{"compound": "atomic H adsorbed on Si0.5Ge0.5(100), with OH on each dimer's Si and H on its Ge, on alternate sides of the row", "system": "adsorbate loading of 0.82 per nm²", "method": "ωB97M-V//r2SCAN+rVV10", "remark": "not checked against measurements; one random arrangement of the alloy; a bond of the surface opens", "adsorption energy (negative if bound) [eV]": -1.56, "adsorption energy (against half a free H2 molecule) [eV]": 0.80}
{"compound": "pyridine adsorbed on amorphous InGaZnO4 with 6.9 OH per nm²", "system": "adsorbed as the whole molecule, 0.86 per square nanometre", "method": "ωB97M-V//r2SCAN+rVV10", "remark": "not checked against measurements; one small patch, and a learned potential made the glass; the surface is metastable, as it has a lower form; a bond of the surface opens", "adsorption energy (negative if bound) [eV]": -1.08}
{"compound": "SF4 adsorbed on hydroxylated m-HfO2(-111), 2.3 terminal + 2.3 bridging OH nm⁻²", "system": "adsorbed as the whole molecule, 0.76 per square nanometre", "method": "rev-vdW-DF2//r2SCAN+rVV10", "remark": "not checked against measurements; partly dissociated, with a bond stretched by over 18%; at best metastable, as a reacted form is lower in r2SCAN+rVV10", "adsorption energy (negative if bound) [eV]": -1.06}
{"compound": "Al/Co-terminated CoAl(110) with adsorbed Al(CH3)Cl2", "method": "optB88-vdW//rev-vdW-DF2", "remark": "the same calculation in rev-vdW-DF2 missed its lab check; some starts fell apart, so it may be short-lived", "adsorption energy (negative if bound) [eV]": -1.77, "formation energy (against Al(s), CH4(g), HCl(g) and H2(g)) [eV]": -3.55}